First-principles data

Tetrakis(dimethylamido)molybdenum adsorbed on a full inhibitor layer of aniline (bound by aniline → C6H6N* + ½ H2; 2.0 per nm²), less one molecule per cell, on bare W(110) (1.48 nm² cell) was studied in r²SCAN+rVV10, where its shortest distance from the molecule's N to the surface's W equals 2.23 Å, its shortest distance from the molecule's Mo to the surface's W equals 2.55 Å, its h(Mo) of the precursor above the uppermost heavy atom of the unperturbed layer equals -0.1 Å and its net charge of the adsorbed molecule by Bader charge analysis equals -1.04 e.